Computed values

## tetragonal La8Rh5Ag (space group I-4), zirconium on the lanthanum site (next to 1 Ag and 2 Rh), on 1 of 16 sublattice sites
DFT (PBEsol) results
density of states within about 0.4 eV of the Fermi level: 0.717 states/eV per atom

## monoclinic NbPtS3Se (space group Pm)
HSE06+D3(BJ) results
density of states within about 0.4 eV of the Fermi level: 0.235 states/eV per atom

## Al5N4As (space group Cm)
BLYP results
density of states within about 0.4 eV of the Fermi level: 0.094 states/eV per atom

## cubic PtPS (space group P2_13)
r2SCAN meta-GGA results
volume: 17 Å³/atom

## monoclinic AgZn2GaTe4 (space group Pm)
LDA+U results
volume: 28 Å³/atom

## orthorhombic ScHfNi(001) surface (space group Pnma), 7.6 Å thick
DFT (PBEsol) results
density of states within about 0.2 eV of the Fermi level: 1.158 states/eV per atom

## NbO2I, 2D form
HSE06 hybrid DFT results
calculated widest gap near the Fermi level: 2.020 eV
calculated gap between filled and empty levels: 2.020 eV

## chalcopyrite zinc tin phosphide, niobium on the tin site, on 1 of 8 sublattice sites
HSE06 hybrid DFT results
remark: doubtful
calculated widest gap near the Fermi level: 0.660 eV
measured: undoped ZnSnP2 (I-42d): band gap 1.45 eV (298 K)